DFT results

Crystal & Space group & Case & Method & Remark & Result \\
\hline
ordered CdS0.2Se0.2Te0.6 & Cm & +1.5% (001) biaxial strain & Stillinger-Weber (force field) & - & energy relative to the unstrained structure 3.265 meV atom⁻¹; ⟨σ$_∥$⟩ (tension positive) 1.130 GPa \\
Al$_2$In$_2$BP$_5$ & Cm & - & r2SCAN & - & direction-averaged hole mass m$_h$ (harmonic mean) 0.269 mₑ \\
NbPt4Se8Te2 & P3m1 & at 2 GPa & r2SCAN+D3(BJ) & - & near-Fermi-level density of states (DOS, window half-width ≈ 0.4 eV) 0.331 states/eV per atom \\
AlIn$_6$N$_3$As$_4$ & R3m & - & r2SCAN & - & near-Fermi-level density of states (DOS, window half-width ≈ 0.4 eV) 0.306 states/eV per atom \\
Nd2FeCoO6 & P4/mmm & at 15 GPa & revTPSS & doubtful: the cells may be in different spin or electronic states, so their differences needn't come from the stated change & near-Fermi-level density of states (DOS, window half-width ≈ 0.2 eV) 0.515 states/eV per atom; DOS spin polarization near E$_F$ -11.50 %; maximum spin magnetic moment on a single atom 2.830 μ_B \\
ZnCu$_2$Si$_2$ & C2/m & +2% (001) biaxial strain, out-of-plane dimension fixed & r2SCAN+D4 & - & near-Fermi-level density of states (DOS, window half-width ≈ 0.2 eV) 0.300 states/eV per atom \\
GaBN$_2$ & P$\bar{6}$m2 & pressurized to 4 GPa & HSE06+D3 & - & average volume per atom 11.7 Å^3/atom \\
RhRuSr$_8$O$_{12}$ & R$\bar{3}$ & - & MACE-MPA-0 (machine-learned potential) & - & average volume per atom 15.2 Å^3/atom \\
Al$_3$Cu$_2$IrSc$_3$ & P$\bar{6}$2m & - & MACE-MPA-0 (machine-learned potential) & without LO-TO splitting & top zone-centre optical mode 325 1/cm \\
AlMn$_2$WB$_4$ & Pmmm & - & MACE-MPA-0 (machine-learned potential) & - & B$_0$ 237 GPa \\
Pb$_3$Ru$_4$Mn & I4/mmm & +0.8% equibiaxial strain in (001) & r2SCAN & - & average volume per atom 17.1 Å^3/atom \\
MnPd2 & Fmmm & - & PBEsol & - & total magnetic moment per atom 0.00 μB per atom \\